Calculated properties

| crystal | system | method | result |
|---|---|---|---|
| C-type yttria | fluorine replacing oxygen neighboring interstitial hydrogen, charge 0 | r2SCAN meta-GGA | Bader atomic charge at a single Y site (distance to defect centre: 0.5 Å) 2.18 e; Bader atomic charge at a single O site (distance to defect centre: 1.9 Å) -1.45 e; Bader atomic charge at a single O site (distance to defect centre: 2.2 Å) -1.45 e; Bader atomic charge at a single O site (distance to defect centre: 2.7 Å) -1.44 e; Bader atomic charge at a single Y site (distance to defect centre: 3.6 Å) 2.20 e; Bader atomic charge at a single Y site (distance to defect centre: 3.7 Å) 2.21 e |
| one Y atom on suspended graphene with a hexa-vacancy comprising one hexagonal ring | where it lands | r2SCAN+rVV10 | Y Bader charge 2.08 e; local magnetic moment on the Y atom from Hirshfeld partitioning 0.00 μ_B; M_tot 0 μ_B; shortest Y–C interatomic distance 2.78 angstrom |